Computed values

| formula | space group | case | theory | remark | result |
|---|---|---|---|---|---|
| Co10MoNb | R-3, No. 148 | - | DFT (r2SCAN) | - | electronic density of states near the Fermi level (within about 0.4 eV) 0.973 states/eV per atom; spin polarization near the Fermi level -49.46 %; maximum spin magnetic moment on a single atom 1.561 Bohr magnetons |
| Br3InK | R-3, No. 148 | - | DFT (r2SCAN) | - | Debye characteristic temperature from elastic data 117.7 K |
| InZnVF6 | P312 | spins alternating (0001) planes | hybrid DFT (HSE06) | - | maximum spin magnetic moment on a single atom 1.885 Bohr magnetons |
| C12F8AuN5O3 | C2 | - | rVV10 | doubtful | electron effective mass 4.90 m_e |
| Sn2Ge3Si3 | Amm2 | - | SevenNet-l3i5 (machine-learned potential) | - | minimum optical phonon frequency ω_min at the Γ point (imaginary modes negative) 65.74 cm-1 |
| Cl6InMgMn | P312, No. 149 | - | DFT (r2SCAN) | - | electronic density of states near the Fermi level (within about 0.2 eV) 0.119 states/eV per atom; spin polarization near the Fermi level -44.16 %; maximum spin magnetic moment on a single atom 4.457 Bohr magnetons |
| AlMn2S8V3 | R-3m, No. 166 | - | DFT (PBEsol) | - | magnetization M 0.28 Bohr magnetons per atom |
| La2S2Te | I4/mmm, No. 139 | - | DFT (PBEsol) | - | onset of the high-absorption region (α ≥ 10/μm) 1.913 eV; reflectivity at 589 nm 33.27 %; n at 589 nm 3.643; Im(ñ) at 589 nm 0.531; n at 193 nm 1.762; Im(ñ) at 193 nm 1.953 |
| C4H5N3O2 | P1 | at 4 GPa | r2SCAN+D3(BJ)-ATM | - | theoretical VBM–CBM gap 2.18 eV |
| Cd2Hg2STe3 | P3m1, No. 156 | -0.5% biaxial strain parallel to (0001) | rMS-RPBEl | - | E_strained − E_unstrained 0.455 meV/atom; mean in-plane stress (negative in compression) -0.337 GPa |
| F6MgZr | P4/mmm, No. 123 | +2.4% biaxial strain parallel to (001) | hybrid DFT (HSE06) | - | theoretical minimum vertical band gap 2.257 eV |
| LiLuNiGe | F-43m | on the lattice of LiLuNiSi | DFT-LDA | - | theoretical VBM–CBM gap 0.73 eV |